Relaxed structures from a DFT study of interstitial Ag at the 90° Shockley partial in Si (Fd-3m)

They can include metastable forms and reference structures, such as a clean host or a free molecule. Learned potentials proposed many of the starting structures, and made any amorphous part.

The defect in the dipole's cell (AgSi576, charge +1), relaxed in r2SCAN:
577
Lattice="18.8602 -18.9094 0.0129 21.0645 18.9094 -0.0214 0 0 15.3992" pbc="T T T"
Si 19.647 -16.148 0.021
Si 21.834 -15.347 0.021
Si 15.074 -12.99 0.017
Si 21.74 -12.99 0.015
Si 17.296 -12.198 0.018
Si 23.924 -12.162 0.013
Si 10.548 -9.862 0.017
Si 17.262 -9.834 0.014
Si 23.898 -9.82 0.009
Si 19.487 -9.051 0.012
Si 19.515 -6.691 0.013
Si 26.123 -6.701 0.002
Si 8.258 -5.884 0.01
Si 15.068 -5.895 0.006
Si 21.742 -5.903 0.01
Si 28.336 -5.935 0.023
Si 28.38 -3.589 0.036
Si 15.164 -3.529 0.005
Si 21.843 -3.545 0.01
Si 3.682 -2.758 0.02
Si 17.437 -2.756 0.006
Si 24.077 -2.755 0.005
Si 17.732 -0.406 0.014
Si 1.092 0.399 0.034
Si 19.969 0.399 -0.003
Si 20.254 2.748 0.006
Si 34.02 2.722 0.026
Si 7.34 2.789 0.002
Si 13.742 2.894 0.016
Si 29.325 3.436 0.048
Si 22.503 3.545 0.007
Si 15.951 3.605 0.006
Si 36.232 3.557 0.009
Si 29.359 5.833 0.021
Si 16.013 5.94 0.008
Si 22.613 5.903 0.004
Si 31.607 6.646 0.001
Si 18.223 6.71 0.002
Si 24.858 6.679 0.007
Si 24.89 9.045 0.003
Si 11.642 9.059 -0.009
Si 18.246 9.056 0.004
Si 13.848 9.821 0.025
Si 20.455 9.846 -0.001
Si 27.126 9.828 0.013
Si 20.424 12.2 -0.001
Si 27.102 12.203 0.001
Si 16.019 12.937 -0.012
Si 22.631 12.993 -0.005
Si 22.539 15.351 -0.005
Si 18.106 16.131 -0.008
Si 3.355 -0.399 0.082
Si 7.63 0.427 0.072
Si 13.826 12.153 0.059
Si 30.596 -2.863 0.163
Si 13.346 0.612 0.263
Si 31.141 -0.63 0.701
Si 11.134 0.616 1.255
Si 33.342 -0.613 1.683
Si 11.718 -3.424 1.806
Si 10.577 2.867 1.76
Si 16.33 -16.143 1.944
Si 18.53 -15.342 1.946
Si 18.425 -12.986 1.94
Si 25.024 -12.96 1.923
Si 13.897 -12.251 1.94
Si 20.632 -12.197 1.938
Si 13.892 -9.859 1.931
Si 20.597 -9.841 1.934
Si 27.185 -9.822 1.907
Si 16.132 -9.06 1.94
Si 29.403 -9.099 1.926
Si 9.429 -9.039 1.943
Si 22.805 -9.043 1.935
Si 29.398 -6.779 1.933
Si 16.164 -6.685 1.942
Si 22.83 -6.693 1.933
Si 9.434 -6.635 1.93
Si 18.41 -5.907 1.939
Si 25.046 -5.912 1.926
Si 11.685 -5.822 1.87
Si 25.133 -3.56 1.929
Si 4.834 -3.536 1.949
Si 18.512 -3.543 1.941
Si 33.75 -2.904 1.931
Si 20.762 -2.752 1.932
Si 14.054 -2.7 1.909
Si 21.035 -0.4 1.916
Si 27.601 -0.433 1.89
Si 23.304 0.392 1.871
Si 37.72 0.406 1.917
Si 23.613 2.741 1.92
Si 4.078 2.76 1.935
Si 16.963 2.756 1.937
Si 32.73 3.394 1.937
Si 19.189 3.547 1.934
Si 25.906 3.495 1.919
Si 6.228 3.607 1.906
Si 12.711 3.729 1.921
Si 32.72 5.808 1.923
Si 19.294 5.902 1.929
Si 25.984 5.871 1.922
Si 12.734 6.036 1.931
Si 14.948 6.737 1.934
Si 21.518 6.697 1.928
Si 8.342 6.766 1.862
Si 28.265 9.032 1.937
Si 14.953 9.063 1.945
Si 21.554 9.056 1.927
Si 17.151 9.846 1.929
Si 23.778 9.845 1.926
Si 17.118 12.189 1.927
Si 23.755 12.21 1.924
Si 19.309 12.986 1.922
Si 25.978 13.008 1.926
Si 19.214 15.336 1.916
Si 21.399 16.142 1.916
Si 21.089 18.501 1.927
Si 31.591 -6.019 2.022
Si 27.349 -2.789 1.96
Si 7.057 -2.707 1.957
Si 14.526 -0.373 2.01
Si 4.483 0.414 2.002
Si 16.743 0.402 1.962
Si 30.381 2.649 2.029
Si 28.246 6.633 1.958
Si 31.576 -3.697 2.093
Si 6.795 -0.34 2.108
Si 29.794 0.345 2.323
Si 11.232 -0.342 3.462
Si 34.268 0.345 3.678
Si 9.468 3.682 3.695
Si 26.087 -9.072 3.839
Si 12.775 -9.029 3.847
Si 12.79 -6.629 3.825
Si 24.068 -2.76 3.848
Si 10.657 -2.649 3.754
Si 24.288 -0.406 3.826
Si 36.575 -0.417 3.783
Si 1.108 0.405 3.846
Si 26.506 0.371 3.781
Si 33.991 2.71 3.829
Si 13.683 2.782 3.828
Si 22.518 3.541 3.846
Si 36.214 3.537 3.836
Si 22.625 5.904 3.848
Si 9.449 6.006 3.764
Si 24.871 6.684 3.845
Si 18.236 9.037 3.849
Si 24.908 9.06 3.846
Si 20.413 12.193 3.848
Si 27.145 12.253 3.846
Si 22.62 12.984 3.846
Si 22.52 15.34 3.841
Si 18.11 16.144 3.838
Si 19.651 -16.146 3.87
Si 21.836 -15.342 3.871
Si 15.067 -13.007 3.859
Si 21.735 -12.992 3.863
Si 17.29 -12.211 3.862
Si 23.927 -12.195 3.858
Si 10.546 -9.866 3.863
Si 23.888 -9.852 3.856
Si 17.262 -9.846 3.859
Si 19.487 -9.06 3.859
Si 19.518 -6.7 3.857
Si 26.089 -6.745 3.85
Si 28.304 -6.045 3.854
Si 15.052 -5.869 3.864
Si 21.742 -5.906 3.856
Si 8.321 -5.804 3.864
Si 28.326 -3.738 3.863
Si 21.842 -3.551 3.852
Si 34.82 -3.616 3.88
Si 15.123 -3.492 3.87
Si 8.31 -3.389 3.855
Si 3.656 -2.768 3.865
Si 17.416 -2.742 3.867
Si 3.339 -0.407 3.87
Si 17.717 -0.393 3.923
Si 13.428 0.425 3.901
Si 19.987 0.397 3.874
Si 20.267 2.749 3.855
Si 26.98 2.699 3.877
Si 7.296 2.891 3.857
Si 15.899 3.554 3.857
Si 29.353 5.828 3.912
Si 15.99 5.906 3.859
Si 31.605 6.641 3.854
Si 18.205 6.688 3.852
Si 11.641 6.771 3.852
Si 11.637 9.091 3.858
Si 13.855 9.811 3.877
Si 20.443 9.837 3.852
Si 27.147 9.862 3.853
Si 13.842 12.132 3.909
Si 16.019 12.952 3.862
Si 30.459 -2.875 4.021
Si 29.316 3.43 3.972
Si 7.705 0.602 4.124
Si 29.896 -0.625 4.516
Si 9.908 0.607 5.125
Si 27.689 -0.62 5.524
Si 10.445 2.851 5.628
Si 11.708 -3.434 5.739
Si 33.419 -0.43 5.698
Si 37.706 0.398 5.7
Si 8.356 6.746 5.714
Si 21.109 18.509 5.742
Si 16.304 -16.152 5.786
Si 18.512 -15.354 5.792
Si 18.415 -12.996 5.79
Si 25.023 -12.945 5.796
Si 13.942 -12.201 5.783
Si 20.623 -12.207 5.789
Si 20.586 -9.852 5.786
Si 13.915 -9.826 5.77
Si 27.192 -9.831 5.759
Si 22.794 -9.061 5.78
Si 29.398 -9.069 5.793
Si 9.428 -9.046 5.79
Si 16.15 -9.045 5.782
Si 16.178 -6.679 5.778
Si 22.812 -6.716 5.782
Si 29.394 -6.747 5.801
Si 9.432 -6.645 5.787
Si 31.6 -6.009 5.84
Si 18.422 -5.905 5.781
Si 25.023 -5.947 5.775
Si 11.679 -5.831 5.764
Si 4.819 -3.553 5.78
Si 25.08 -3.612 5.777
Si 18.527 -3.547 5.779
Si 27.289 -2.901 5.765
Si 20.776 -2.751 5.779
Si 33.701 -2.795 5.78
Si 7.028 -2.71 5.771
Si 14.014 -2.695 5.819
Si 21.057 -0.402 5.791
Si 4.322 0.408 5.821
Si 16.583 0.408 5.846
Si 23.295 0.404 5.771
Si 16.951 2.75 5.785
Si 4.082 2.772 5.782
Si 23.594 2.753 5.781
Si 19.185 3.54 5.777
Si 25.868 3.528 5.78
Si 32.857 3.52 5.781
Si 6.238 3.629 5.801
Si 12.657 3.583 5.754
Si 12.701 5.928 5.762
Si 19.292 5.899 5.776
Si 25.969 5.895 5.78
Si 32.785 5.891 5.773
Si 14.913 6.695 5.785
Si 21.52 6.688 5.773
Si 28.223 6.671 5.804
Si 14.935 9.034 5.8
Si 21.554 9.047 5.772
Si 28.255 9.055 5.785
Si 17.143 9.813 5.776
Si 23.779 9.833 5.772
Si 17.121 12.153 5.77
Si 23.751 12.198 5.768
Si 19.305 12.985 5.771
Si 25.971 12.992 5.77
Si 19.217 15.343 5.765
Si 21.405 16.145 5.767
Si 31.578 -3.688 5.888
Si 6.529 -0.375 5.883
Si 14.261 -0.334 5.947
Si 30.634 2.691 5.874
Si 31.235 0.384 6.121
Si 9.814 -0.374 7.309
Si 26.765 0.332 7.533
Si 10.407 -2.682 7.597
Si 24.44 -0.413 7.64
Si 34.538 0.408 7.563
Si 9.464 3.675 7.588
Si 9.441 5.997 7.641
Si 19.646 -16.148 7.717
Si 21.833 -15.347 7.718
Si 15.075 -12.987 7.714
Si 21.739 -12.99 7.713
Si 17.297 -12.197 7.716
Si 23.924 -12.163 7.712
Si 10.549 -9.861 7.718
Si 17.262 -9.833 7.713
Si 23.896 -9.822 7.708
Si 19.488 -9.051 7.711
Si 12.784 -9.049 7.697
Si 26.104 -9.043 7.685
Si 12.812 -6.665 7.675
Si 19.516 -6.691 7.711
Si 26.121 -6.704 7.699
Si 8.258 -5.884 7.71
Si 15.068 -5.895 7.705
Si 21.743 -5.903 7.708
Si 28.333 -5.942 7.721
Si 28.371 -3.598 7.724
Si 34.808 -3.642 7.675
Si 8.184 -3.51 7.699
Si 15.165 -3.529 7.704
Si 21.845 -3.544 7.708
Si 3.683 -2.758 7.719
Si 17.438 -2.756 7.704
Si 24.079 -2.756 7.698
Si 17.732 -0.406 7.712
Si 36.734 -0.413 7.656
Si 1.092 0.399 7.725
Si 19.969 0.399 7.693
Si 20.254 2.748 7.705
Si 27.019 2.694 7.667
Si 34.018 2.73 7.71
Si 7.34 2.789 7.701
Si 13.742 2.894 7.716
Si 29.324 3.449 7.723
Si 22.504 3.545 7.704
Si 15.951 3.605 7.707
Si 36.233 3.559 7.703
Si 29.359 5.842 7.714
Si 16.013 5.94 7.709
Si 22.614 5.903 7.703
Si 31.609 6.647 7.698
Si 11.645 6.738 7.682
Si 18.223 6.71 7.703
Si 24.858 6.679 7.706
Si 24.891 9.046 7.703
Si 11.641 9.06 7.69
Si 18.246 9.056 7.704
Si 13.846 9.825 7.726
Si 20.455 9.846 7.697
Si 27.126 9.828 7.714
Si 20.424 12.2 7.693
Si 27.102 12.204 7.701
Si 16.019 12.933 7.685
Si 22.632 12.993 7.694
Si 22.54 15.352 7.69
Si 18.103 16.131 7.687
Si 30.584 -2.873 7.841
Si 3.355 -0.399 7.779
Si 7.63 0.427 7.771
Si 13.823 12.158 7.758
Si 13.346 0.613 7.963
Si 31.111 -0.623 8.274
Si 11.133 0.616 8.955
Si 33.372 -0.642 9.267
Si 11.718 -3.424 9.506
Si 10.577 2.867 9.46
Si 16.333 -16.137 9.64
Si 18.534 -15.34 9.642
Si 18.426 -12.984 9.638
Si 25.024 -12.96 9.623
Si 13.9 -12.25 9.637
Si 20.633 -12.197 9.637
Si 13.892 -9.858 9.63
Si 20.596 -9.841 9.633
Si 27.185 -9.821 9.607
Si 16.133 -9.06 9.639
Si 29.403 -9.098 9.626
Si 9.429 -9.041 9.644
Si 22.804 -9.045 9.634
Si 29.396 -6.779 9.633
Si 16.164 -6.684 9.641
Si 22.827 -6.696 9.632
Si 9.434 -6.636 9.631
Si 18.411 -5.907 9.637
Si 25.042 -5.918 9.625
Si 11.685 -5.823 9.569
Si 25.122 -3.567 9.627
Si 4.834 -3.536 9.649
Si 18.512 -3.543 9.64
Si 33.745 -2.918 9.622
Si 20.763 -2.752 9.63
Si 14.054 -2.701 9.608
Si 27.548 -0.456 9.593
Si 21.034 -0.4 9.611
Si 23.303 0.392 9.559
Si 37.731 0.413 9.596
Si 23.613 2.74 9.617
Si 4.077 2.76 9.634
Si 16.963 2.756 9.636
Si 32.739 3.388 9.634
Si 19.189 3.547 9.633
Si 25.906 3.494 9.612
Si 6.228 3.607 9.605
Si 12.71 3.73 9.621
Si 32.721 5.807 9.623
Si 19.294 5.901 9.629
Si 25.984 5.87 9.62
Si 12.733 6.037 9.63
Si 14.948 6.738 9.634
Si 21.518 6.697 9.627
Si 8.342 6.766 9.562
Si 28.265 9.029 9.638
Si 14.952 9.066 9.645
Si 21.554 9.057 9.626
Si 17.151 9.846 9.629
Si 23.778 9.845 9.625
Si 17.117 12.19 9.625
Si 23.755 12.21 9.623
Si 19.312 12.98 9.618
Si 25.978 13.008 9.626
Si 19.22 15.329 9.604
Si 21.402 16.141 9.613
Si 21.097 18.5 9.621
Si 31.587 -6.008 9.722
Si 27.342 -2.812 9.656
Si 7.057 -2.707 9.656
Si 14.526 -0.373 9.709
Si 4.482 0.414 9.701
Si 16.743 0.402 9.661
Si 30.366 2.665 9.711
Si 28.247 6.629 9.658
Si 31.558 -3.68 9.789
Si 6.794 -0.34 9.807
Si 29.741 0.354 9.915
Si 11.232 -0.342 11.162
Ag 31.933 0.14 11.202
Si 34.407 0.382 11.428
Si 9.468 3.683 11.395
Si 26.085 -9.077 11.539
Si 12.774 -9.031 11.548
Si 12.79 -6.631 11.525
Si 24.065 -2.763 11.548
Si 10.657 -2.649 11.454
Si 36.664 -0.45 11.483
Si 24.265 -0.408 11.522
Si 1.107 0.406 11.546
Si 26.474 0.385 11.475
Si 34.023 2.739 11.538
Si 13.683 2.782 11.527
Si 22.518 3.541 11.544
Si 36.242 3.56 11.538
Si 22.625 5.904 11.546
Si 9.449 6.007 11.464
Si 24.872 6.684 11.543
Si 18.236 9.038 11.549
Si 24.908 9.06 11.545
Si 20.414 12.192 11.547
Si 27.146 12.252 11.546
Si 22.621 12.983 11.546
Si 22.521 15.339 11.54
Si 18.125 16.113 11.537
Si 19.651 -16.145 11.569
Si 21.836 -15.342 11.57
Si 15.074 -12.989 11.559
Si 21.734 -12.992 11.563
Si 17.298 -12.203 11.562
Si 23.926 -12.197 11.558
Si 10.546 -9.87 11.564
Si 23.886 -9.855 11.556
Si 17.265 -9.841 11.559
Si 19.489 -9.057 11.558
Si 26.082 -6.752 11.551
Si 19.518 -6.699 11.557
Si 28.297 -6.059 11.557
Si 15.052 -5.87 11.564
Si 21.741 -5.906 11.556
Si 8.321 -5.804 11.564
Si 28.304 -3.755 11.568
Si 21.839 -3.552 11.552
Si 34.819 -3.609 11.578
Si 15.124 -3.493 11.57
Si 8.31 -3.389 11.554
Si 3.656 -2.767 11.564
Si 17.417 -2.743 11.566
Si 3.338 -0.407 11.57
Si 17.717 -0.393 11.621
Si 13.428 0.425 11.601
Si 19.987 0.397 11.571
Si 20.267 2.748 11.554
Si 26.973 2.706 11.576
Si 7.295 2.892 11.556
Si 15.899 3.554 11.557
Si 29.353 5.818 11.613
Si 15.991 5.906 11.558
Si 31.605 6.633 11.556
Si 18.205 6.688 11.552
Si 11.642 6.772 11.551
Si 11.637 9.092 11.558
Si 13.855 9.817 11.576
Si 20.444 9.836 11.551
Si 27.148 9.859 11.554
Si 13.84 12.141 11.608
Si 16.019 12.955 11.56
Si 30.436 -2.898 11.74
Si 29.316 3.414 11.679
Si 7.704 0.602 11.823
Si 29.802 -0.676 12.303
Si 9.907 0.607 12.824
Si 27.594 -0.613 13.244
Si 10.444 2.851 13.328
Si 11.708 -3.434 13.439
Si 37.717 0.404 13.423
Si 8.357 6.747 13.414
Si 21.118 18.508 13.448
Si 16.309 -16.147 13.491
Si 18.517 -15.352 13.495
Si 18.416 -12.994 13.491
Si 25.023 -12.945 13.496
Si 13.94 -12.204 13.486
Si 20.625 -12.207 13.489
Si 20.586 -9.852 13.487
Si 13.913 -9.828 13.471
Si 27.193 -9.83 13.46
Si 22.793 -9.062 13.48
Si 29.399 -9.068 13.495
Si 9.427 -9.047 13.49
Si 16.149 -9.047 13.482
Si 16.177 -6.68 13.479
Si 22.809 -6.717 13.483
Si 29.396 -6.745 13.504
Si 9.432 -6.646 13.486
Si 25.02 -5.95 13.477
Si 31.603 -6.005 13.545
Si 18.422 -5.906 13.481
Si 11.679 -5.832 13.463
Si 4.819 -3.553 13.48
Si 25.07 -3.615 13.481
Si 18.526 -3.547 13.48
Si 27.282 -2.91 13.476
Si 20.775 -2.752 13.48
Si 33.709 -2.793 13.483
Si 7.027 -2.71 13.47
Si 14.015 -2.695 13.518
Si 21.051 -0.402 13.491
Si 33.454 -0.426 13.459
Si 4.321 0.408 13.522
Si 16.584 0.407 13.545
Si 23.287 0.405 13.474
Si 16.951 2.749 13.484
Si 4.081 2.772 13.483
Si 23.591 2.754 13.48
Si 19.185 3.539 13.476
Si 25.863 3.53 13.482
Si 32.858 3.505 13.494
Si 6.237 3.63 13.5
Si 12.657 3.583 13.454
Si 12.702 5.928 13.461
Si 19.292 5.898 13.476
Si 25.968 5.896 13.479
Si 32.782 5.881 13.476
Si 14.913 6.695 13.483
Si 21.52 6.688 13.473
Si 28.225 6.663 13.507
Si 14.935 9.035 13.497
Si 21.554 9.048 13.473
Si 28.256 9.049 13.485
Si 17.142 9.815 13.475
Si 23.779 9.833 13.472
Si 17.12 12.157 13.472
Si 23.75 12.198 13.468
Si 19.308 12.979 13.473
Si 25.971 12.992 13.47
Si 19.223 15.335 13.475
Si 21.409 16.144 13.467
Si 31.582 -3.681 13.603
Si 6.528 -0.375 13.583
Si 14.262 -0.334 13.647
Si 30.629 2.671 13.594
Si 31.198 0.354 13.92
Si 9.813 -0.374 15.008
Si 10.407 -2.682 15.296
Si 24.427 -0.412 15.345
Si 26.741 0.345 15.266
Si 34.529 0.392 15.348
Si 9.464 3.674 15.287
Si 9.441 5.997 15.341
Si 12.783 -9.05 15.398
Si 26.105 -9.04 15.385
Si 12.812 -6.665 15.375
Si 34.81 -3.637 15.386
Si 8.184 -3.51 15.398
Si 36.732 -0.413 15.37
Si 27.015 2.702 15.369
Si 11.645 6.738 15.382
